DFT results

β-Si3N4(0001) with 6.0 NH2 and 6.0 NH per nm², band of the symmetric Si-N stretch of NH bonded to two Si (mixed with the skeletal bend at Si bonded to C, N and two O; antisymmetric Si-O stretch of O bonded to C and Si; the higher in wavenumber of 2 such; one mode per cell) at the reacting site after the step N-H* + Si(nPr)(OMe)3 → N-Si(nPr)(OMe)2* + MeOH, 1.5 nm² cell | DFT-PBEsol (remark: not checked against measurements; the product may have lower forms) | IR intensity per cell from the dynamic dipole normal to the surface 0.7 km/mol
Ru(0001), with a quarter layer of O in hcp hollows (2×2), band of the symmetric Ru-O stretch of O bonded to In and three Ru (mixed with the O-In stretch of In bonded to two C and O; one mode per cell) at the reacting site after the step InMe3 → InMe2* + Me*, 1.0 nm² cell | r²SCAN+rVV10 (remark: not checked against measurements; the product may have lower forms) | IR intensity per cell from the dynamic dipole normal to the surface 52 km/mol
low-cristobalite SiO2(101) (single-silanol coverage: 4.9 nm⁻²), band of the antisymmetric Si-O stretch of O bonded to two Si (one mode per cell) at the reacting site before the step O-SiMe3* + ZrCl4 → O-ZrCl3* + SiMe3Cl (earlier: SiMe3(NMe2) binds at O-H and loses NMe2 as HNMe2), simulation cell of 1.6 nm² | r²SCAN+rVV10 (remark: not checked against measurements) | IR intensity per cell from the dynamic dipole normal to the surface 350 km/mol
hydroxylated monoclinic HfO2(-111), with 2.3 terminal OH and 2.3 bridging OH per nm², band of the O-H stretch of OH bonded to Hf (one mode per cell) at the reacting site before the step O-H* + TaCl5 → O-TaCl4* + HCl, 1.3 nm² cell | r²SCAN+rVV10 (remark: not checked against measurements) | IR intensity per cell from the dynamic dipole normal to the surface 13 km/mol